Computed values

According to r²SCAN+U, Sr2CuFeO6 (P4/mmm) has a total magnetic moment per atom of 0.04 μB per atom.

At the r²SCAN+U level, CuRuTaO$_6$ (#7) shows a total magnetic moment per atom of 0.00 μB per atom.

According to r2SCAN meta-GGA, Zn$_4$FeSe$_5$ (#8) has a total magnetic moment per atom of 0.00 μB per atom.

According to r2SCAN meta-GGA, FeCo$_5$ (#2) has a total magnetic moment per atom of 2.07 μB per atom.